| compound | symmetry | case | functional | remark | result |
|---|---|---|---|---|---|
| Li4IrO4 | I4/m | (110) surface, 10.1 Å film | r²SCAN | not the ground state; doubtful: two programs disagree under PBEsol | E_surf 0.69 J m⁻² |
| Ba2CuN2 | I4/mmm | neutral boron at an interstitial site, 25-atom cell, from the pure elements | HSE | doubtful: it includes the strain energy of another functional's geometry | E_f -4.48 eV |
| Gd2O2Te (gadolinium oxytelluride) | I4/mmm | (101) surface, 11.2 Å film | GGA-PBEsol | - | mean nearest-neighbour (NN) spacing 2.397 Å; slab thickness d between the centres of the outermost atoms 9.534 Å; separation of the closest pair of atoms 2.115 Å |
| CaH2F4 | Fddd | - | GGA-PBEsol | - | E_form -2.67 eV per atom |
| ordered Ba0.5Sr0.5SnSe2 | P2/m | bismuth-on-selenium substitution (next to 1 Ba, 3 Sn and 2 Sr), 1 in 16 | GGA-PBEsol | - | ΔE_sub 2.36 eV |
| Ca2Pd4InSn | P-3m1 | (10-10) surface, 7.9 Å film | GGA-PBEsol | - | E_surf 1.25 J m⁻² |
| Ca2CoPt3Si4 | P-4m2 | neutral silicon vacancy defect (site 1 of 3), 30-atom cell, from the pure elements | GGA-PBEsol | - | E_f 1.59 eV |
| ordered Hf0.2Ti0.8C | C2/m | - | r²SCAN+SOC | - | DOS within ~0.2 eV of EF 0.131 states/eV per atom |
| Ti2VSi6 | C222 | neutral vanadium-on-silicon antisite defect (next to 5 Si, 2 Ti and 3 V), 36-atom cell | BEEF-vdW | - | DOS within ~0.4 eV of EF 0.444 states/eV per atom |
| AuCu3 | I4/mmm | lithium-on-copper substitution (site 1 of 2), 1 in 24 | r²SCAN+SOC | - | DOS within ~0.4 eV of EF 0.287 states/eV per atom |
| Ag3AsS4 (silver thioarsenate) | Pmn21 | copper-on-arsenic substitution, 1 in 4 | HSE | doubtful: it includes the strain energy of another functional's geometry | ΔE_sub 3.51 eV |
| ZnBi2F12 | - | oxygen-on-fluorine substitution (site 2 of 6) in a sheet, 2.78% O | LDA | - | IP 9.60 eV |
| TiCoAl2 | R-3m | - | r²SCAN+rVV10 | doubtful: it includes the strain energy of another functional's geometry | E_form -0.15 eV per atom |
| Hg2SeTe | Pmn21 | (100) surface, 4.5 Å film | LDA | - | calculated smallest valence-to-conduction band gap at the same k-point 1.167 eV |
| Ca2La3Ir2 | C2/m | (110) surface, 3.7 Å film | r²SCAN | - | calculated bandgap 0.00 eV |
| VWO5 | P1 | - | HSE12 | - | net spin moment 0.14 μB per atom |